Computed values

| Compound | Space group | Theory | Lowest optical phonon at the zone centre (negative if imaginary) [cm⁻¹] |
|---|---|---|---|
| trigonal HfWC | P3m1 | DFT-PBEsol | 118.9 |
| tetragonal ordered InP$_{0.8}$Sb$_{0.2}$ | I-4m2 | DFT-PBEsol | 33.49 |